Simulation summary

| formula | symmetry | system | method | remark | result |
|---|---|---|---|---|---|
| strontium lanthanum copper nitride (SrLaCuN<sub>2</sub>) | P4/nmm | - | r²SCAN | - | density 5.94 g/cm³; ΔE vs. competing phases 15 meV per atom; cohesive energy E<sub>c</sub> 4.77 eV per atom; DOS at the Fermi level 0.09 per eV per atom |
| GeMoO<sub>6</sub>Ti | P-42<sub>1</sub>m | - | HSE06 | - | computed energy band gap 0.9 eV |
| Mg2VRh5B2 | P4/mbm | double counting: fixed, bands: r2scan, kelvin: 600 | r2SCAN+DMFT at 600 K with a fixed double counting | - | share of the density of states projected onto magnetic ions at the poorer gap edge in dynamical mean-field theory (0 if there is no gap or a wide band sets it) 0.00 % |
| TaMo2O6 | P-421m | - | r2SCAN+U | - | E(lowest non-altermagnetic order) − E(lowest altermagnetic order) -59.3 meV per magnetic atom |
| chalcopyrite CGSe (111) | - | - | r²SCAN | may be polar | surface formation energy 0.6 J m-2 |
| cobalt iridium oxide (Co<sub>2</sub>IrO<sub>6</sub>) | P-31m | - | r2SCAN+rVV10 | - | max. atomic moment 0.85 μB; saturation magnetisation μ_0M_s 0.00 T; magnetic energy difference ΔE = E<sub>other</sub> − E<sub>FM</sub> (lowest-energy other order) -13 meV per magnetic atom |
| intermetallic Ti<sub>7</sub>CrGa<sub>8</sub> | I4/mmm | - | r²SCAN | - | atomic volume 15 A^3/atom |
| samarium cobalt germanide (SmCoGe) | P4/nmm | - | r²SCAN | - | atomic volume 19 A^3/atom |
| AlCO<sub>4</sub> | Ama2 | - | r2SCAN+rVV10 | - | computed lowest direct bandgap 1.54 eV |
| Mn<sub>2</sub>S<sub>5</sub>SiZn | Cmm2 | - | r2SCAN+rVV10 | - | atomic volume 21 A^3/atom |
| HgO<sub>7</sub>Sb<sub>2</sub>Sr | Imma | - | HSE06 | - | computed energy band gap 1.8 eV |
| manganese iron sulfide (Mn<sub>5</sub>Fe<sub>2</sub>S<sub>8</sub>) | Aea2 | - | r²SCAN | - | compression modulus 43 GPa |
| hafnium vanadium germanide (Hf<sub>6</sub>V<sub>2</sub>Ge) | P-62m | - | r²SCAN | - | atomic volume 20 A^3/atom |
| manganese disulphide (311) | Fd-3m | - | r2SCAN+rVV10 | - | surface formation energy 0.9 J m-2 |
| scandium cobalt nickel arsenide (ScCoNi<sub>3</sub>As<sub>4</sub>) | Pmm2 | - | r2SCAN+rVV10 | - | enthalpy of formation -0.5 eV per atom |
| nickel hafnium oxide (NiHf<sub>2</sub>O<sub>6</sub>) | I4/mmm | - | r2SCAN+U | - | atomic volume 10 A^3/atom |
| rhenium technetium oxide (Re<sub>2</sub>TcO<sub>7</sub>) | I-4m2 | - | r²SCAN | - | magnetic moment 0.1 Bohr magnetons per atom |
| strontium thorium selenide (Sr<sub>2</sub>ThSe<sub>4</sub>) | P2<sub>1</sub>/c | - | r²SCAN | - | enthalpy of formation -2.2 eV per atom |
| GeO<sub>4</sub>Re | C2/m | - | r²SCAN | - | compression modulus 234 GPa |
| BiMo2O7 | Cmcm | - | r2SCAN+rVV10 | - | density 6.33 g/cm³; ΔE vs. competing phases 6 meV per atom; cohesive energy E<sub>c</sub> 5.42 eV per atom; DOS at the Fermi level 0.09 per eV per atom |
| intermetallic RhPd<sub>2</sub> | P-3m1 | - | r²SCAN | - | atomic volume 15 A^3/atom |
| Zn3O | P2221 | - | r²SCAN | - | magnetic moment 0.0 Bohr magnetons per atom |
| intermetallic TaWNi<sub>6</sub> | Pmm2 | - | PBEsol+DMFT at 600 K with a fixed double counting, paramagnetic | - | DMFT spectral gap in the paramagnetic state 0.0 eV; m*/m<sub>band</sub> (DMFT) 1.22; Sommerfeld coefficient γ per formula unit from DMFT 12.7 mJ/(mol K²); largest instantaneous local magnetic moment along one axis from DMFT 1.04 μB; largest PM-state long-lived site magnetic moment along one axis calculated with DMFT 0.06 μB |
| Mo2FeCoPt4 | P4/mmm | - | r²SCAN | - | density 15.66 g/cm³; ΔE vs. competing phases 44 meV per atom; cohesive energy E<sub>c</sub> 5.72 eV per atom; DOS at the Fermi level 0.45 per eV per atom |